Formula, Space group, System, measured, Functional, Remark, Result
hafnium(IV) oxide (HfO2), "P2_12_12, No. 18", "(0 1 0)-oriented surface, 5.1 Å thick film", -, PBEsol, -, surface formation energy 2.68 J m-2
TiCs2BrI5, "I4mm, No. 107", -, -, LDA, -, a 7.783 Å; unit-cell edge length c 10.86 Å; calculated density 5.189 g cm⁻³; mean nearest-neighbour distance 2.916 Å; mean nearest-neighbour (NN) separation for iodine 2.723 Å
HgMg3Te4, "P-43m, No. 215", -, -, PET-OMat-S (machine-learned potential), -, cell volume per atom 35.1 A^3/atom
chalcopyrite CGSe, -, -, band gap = 1.68 eV (bulk), HSEsol, -, computed VBM–CBM gap 1.03 eV
PtCoRuMoSi8, "P2/m, No. 10", -, -, LDA, -, DOS within ~0.4 eV of EF 0.402 states/eV per atom
PbMg, "C2/m, No. 12", "(1 0 0)-oriented surface, 21.9 Å thick film", -, vdW-DF2, -, vacuum work function 3.52 eV
WGeSi, "I4mm, No. 107", -, -, PBEsol, -, elastic modulus C44 177.1 GPa
hexagonal gallium monotelluride, -, -, -, LDA, -, DOS within ~0.2 eV of EF 0.018 states/eV per atom
Sb2S3, R-3m, "sheet, 2 layers", "bulk Sb2S3 (Pnma): band gap = 1.78 eV (298 K, direct)", optB88-vdW, -, computed VBM–CBM gap 0.53 eV
Te8S, "C2, No. 5", "(1 0 0)-oriented surface, 7.4 Å thick film", -, HSE06@PBE, -, electron affinity (EA) 3.82 eV
SnSSe, "P6_3mc, No. 186", "substitutional phosphorus impurity at the selenium site (P_Se), ε_biaxial = +0.75%, strain plane (0001) in the ordered-cell basis, doping level 1/8", -, LDA, "doubtful: the moment doesn't fit the electron count, so bands are partly filled on this k-mesh", net μ_spin per cell 0.832 μ_B; largest on-site spin moment 0.117 μ_B
In2SbP, "P-4m2, No. 115", -, -, revPBE+D3(BJ), -, cell volume per atom 30.0 A^3/atom